Calculated properties

| formula | space group | theory | result |
|---|---|---|---|
| Y4SiS3 | Pm-3m | r2SCAN meta-GGA | interband part of Im ε(ω) at a photon energy of 0.5 eV 40; interband part of Im ε(ω) at a photon energy of 0.75 eV 17; interband part of Im ε(ω) at a photon energy of 1 eV 5.4; interband part of Im ε(ω) at a photon energy of 1.25 eV 5.2; interband part of Im ε(ω) at a photon energy of 1.5 eV 6.0; interband part of Im ε(ω) at a photon energy of 2 eV 5.7 |
| praseodymium monobismuthide (PrBi) | P4/mmm | r²SCAN+rVV10 | interband part of Im ε(ω) at a photon energy of 0.5 eV 41; interband part of Im ε(ω) at a photon energy of 0.75 eV 28; interband part of Im ε(ω) at a photon energy of 1 eV 27; interband part of Im ε(ω) at a photon energy of 1.25 eV 23; interband part of Im ε(ω) at a photon energy of 1.5 eV 20; interband part of Im ε(ω) at a photon energy of 2 eV 19 |
| BaMgGa2Si | Imm2 | r2SCAN meta-GGA | interband part of Im ε(ω) at a photon energy of 0.5 eV 48; interband part of Im ε(ω) at a photon energy of 0.75 eV 26; interband part of Im ε(ω) at a photon energy of 1 eV 25; interband part of Im ε(ω) at a photon energy of 1.25 eV 21; interband part of Im ε(ω) at a photon energy of 1.5 eV 22; interband part of Im ε(ω) at a photon energy of 2 eV 22 |
| TaNb2Mo | I4/mmm | r2SCAN meta-GGA | interband part of Im ε(ω) at a photon energy of 0.5 eV 36; interband part of Im ε(ω) at a photon energy of 0.75 eV 31; interband part of Im ε(ω) at a photon energy of 1 eV 22; interband part of Im ε(ω) at a photon energy of 1.25 eV 18; interband part of Im ε(ω) at a photon energy of 1.5 eV 20; interband part of Im ε(ω) at a photon energy of 2 eV 20 |
| TiTaNi | Fmmm | r2SCAN meta-GGA | interband part of Im ε(ω) at a photon energy of 0.5 eV 96; interband part of Im ε(ω) at a photon energy of 0.75 eV 68; interband part of Im ε(ω) at a photon energy of 1 eV 58; interband part of Im ε(ω) at a photon energy of 1.25 eV 44; interband part of Im ε(ω) at a photon energy of 1.5 eV 36; interband part of Im ε(ω) at a photon energy of 2 eV 27 |
| Cr2Ni9Al | P4/mmm | r2SCAN meta-GGA | interband part of Im ε(ω) at a photon energy of 3 eV 16; interband part of Im ε(ω) at a photon energy of 5 eV 6.1 |
| Pd6PtAg5 | Immm | r2SCAN meta-GGA | interband part of Im ε(ω) at a photon energy of 0.5 eV 105; interband part of Im ε(ω) at a photon energy of 0.75 eV 49; interband part of Im ε(ω) at a photon energy of 1 eV 35; interband part of Im ε(ω) at a photon energy of 1.25 eV 28; interband part of Im ε(ω) at a photon energy of 1.5 eV 22; interband part of Im ε(ω) at a photon energy of 2 eV 16 |
| Sc8P3OS3 | R-3m | r2SCAN meta-GGA | interband part of Im ε(ω) at a photon energy of 3 eV 6.1; interband part of Im ε(ω) at a photon energy of 5 eV 6.7 |
| ScAg8 | I4/mmm | r2SCAN meta-GGA | interband part of Im ε(ω) at a photon energy of 0.5 eV 112; interband part of Im ε(ω) at a photon energy of 0.75 eV 52; interband part of Im ε(ω) at a photon energy of 1 eV 35; interband part of Im ε(ω) at a photon energy of 1.25 eV 21; interband part of Im ε(ω) at a photon energy of 1.5 eV 15; interband part of Im ε(ω) at a photon energy of 2 eV 8.3 |
| Y4InTe2Se | P2/m | r²SCAN+rVV10 | interband part of Im ε(ω) at a photon energy of 0.5 eV 15; interband part of Im ε(ω) at a photon energy of 0.75 eV 18; interband part of Im ε(ω) at a photon energy of 1 eV 17; interband part of Im ε(ω) at a photon energy of 1.25 eV 14; interband part of Im ε(ω) at a photon energy of 1.5 eV 12; interband part of Im ε(ω) at a photon energy of 2 eV 9.0 |
| Ba2CuAg | Amm2 | r2SCAN meta-GGA | interband part of Im ε(ω) at a photon energy of 3 eV 6.7; interband part of Im ε(ω) at a photon energy of 5 eV 2.3 |
| V3Co3Pt2 | Pmmm | r2SCAN meta-GGA | interband part of Im ε(ω) at a photon energy of 0.5 eV 69; interband part of Im ε(ω) at a photon energy of 0.75 eV 59; interband part of Im ε(ω) at a photon energy of 1 eV 49; interband part of Im ε(ω) at a photon energy of 1.25 eV 41; interband part of Im ε(ω) at a photon energy of 1.5 eV 36; interband part of Im ε(ω) at a photon energy of 2 eV 34 |